Computed values

| Compound | Case | Theory | Remark | Result |
|---|---|---|---|---|
| thermal ALD of NiSi2 on Si-terminated NiSi2(111) from NiCp2, then SiHCl3, then H2 | doses: 10 Pa for 2 s then 100 Pa for 10 s then 100 Pa for 10 s, with 5 s purges | a mean-field microkinetic model on rev-vdW-DF2 (worse than guessing on published processes) | this model missed its lab check; growth from the precursor alone may be false; the model has no sink for the precursor's carbon, so any that stays limits growth; saturation is unsure, as dense layers rebuild the surface; no growth of NiSi2; that may be false, as this functional puts deposition too far uphill; not yet steady | net Ni GPC at 100 °C 0.0053 atoms/nm²; net Si GPC at 100 °C 0.00 atoms/nm² |
| thermal ALD of Ni2Si on Ni-terminated δ-Ni2Si(100) (axes b < a < c) from Ni(iPr-amd)2, then SiH3CH3 | doses: 10 Pa for 2 s then 100 Pa for 10 s, with 5 s purges, iPr-amd: N,N'-diisopropylacetamidinate | a mean-field microkinetic model on RPBE//rev-vdW-DF2 (worse than guessing on published processes) | this model missed its lab check; growth from the precursor alone may be false; the model has no sink for the precursor's carbon, so any that stays limits growth; saturation is unsure, as dense layers rebuild the surface; no growth of Ni2Si, with solid C favoured; that may be false, as this functional puts deposition too far uphill | net Ni GPC at 300 °C 0.00 atoms/nm²; net Si GPC at 300 °C 0.00 atoms/nm²; net Ni GPC at 400 °C 0.00 atoms/nm²; net Si GPC at 400 °C 0.00 atoms/nm² |
| thermally activated (plasma-free) ALD of NiSi on NiSi(111) exposing both Ni and Si, half-cycles in the order Ni(CO)4, Si3H8 | doses: 10 Pa for 2 s then 100 Pa for 10 s, with 5 s purges | a mean-field microkinetic model on RPBE//rev-vdW-DF2 (worse than guessing on published processes) | this model missed its lab check; growth from the precursor alone may be false; the model has no sink for the precursor's carbon, so any that stays limits growth; no growth of NiSi; that may be false, as this functional puts deposition too far uphill; not yet steady | net Ni GPC at 100 °C 0.00 atoms/nm²; net Si GPC at 100 °C 0.00 atoms/nm²; net Ni GPC at 200 °C 0.00 atoms/nm²; net Si GPC at 200 °C 0.00 atoms/nm² |